When nickel carbide (space group R-3c, rhombohedral) is calculated with MS-B86bl, the electronic density of states near the Fermi level (within about 0.4 eV) is 0.613 states/eV per atom.
We ran WC on ordered Mg0.5Cd0.5HOCl (space group P3m1, trigonal) and found that its formation energy is -1.65 eV atom⁻¹.
When VAl2AsO8 (space group F-43m, cubic) is calculated with HSE06 hybrid DFT, the average volume per atom is 10.6 A^3/atom.
When CuPdLa2Ge2 (space group P-6m2, hexagonal) is calculated with PET-OMat-S (machine-learned potential), the lowest optical phonon frequency at Γ (imaginary shown as negative) is -34.26 1/cm.
When SnHf2S4Te2 (space group Cm, monoclinic) is calculated with r2SCAN+D3(BJ), the average volume per atom is 27.1 A^3/atom.
We ran DFT-LDA on ZnSr2O2Br2 (space group C2/m, monoclinic) (biaxial ε∥ = -0.5%, (100) plane) and found that its average volume per atom is 20.2 A^3/atom.
When SnZnAg2Te4 (space group I-4, tetragonal) (biaxial ε∥ = +1.5%, (001) plane) is calculated with r2SCAN meta-GGA, the E_strain is 1.890 meV atom⁻¹ and the ⟨σ∥⟩ (tension positive) is 0.617 GPa.
We ran r2SCAN meta-GGA on HfV3CN3 (space group Amm2) (on the lattice of HfNb3CN3) and found that its mean nearest-neighbour distance is 2.081 angstrom and its mean bond length between the V site and its 6 nearest neighbours is 2.238 angstrom.